Simulation summary

Within MACE-MPA-0 (machine-learned potential), Mg2TiPb (P4/mmm) is found to have an elastic stiffness constant C44 of 40.42 GPa, a Poisson's ratio (Hill) of 0.263, a polycrystalline longitudinal elastic wave velocity vl of 3.963 km/s, a transverse elastic wave velocity in the polycrystal of 2.247 km/s and a ΘD (elastic) of 270.2 K. K2YAsO4 (P2/m) was studied in SCAN+rVV10, where its theoretical direct band gap equals 2.247 eV. YPd4Cu2Si (R-3m) (under biaxial strain of +1.5% in the (0001) plane, other dimensions fixed) was studied in r2SCAN (remark: doubtful), where its E_strain equals 6.903 meV per atom. BeHg3SeTe3 (Amm2) (external pressure of 3 GPa) was studied in HSE06, where its theoretical band gap equals 0.67 eV.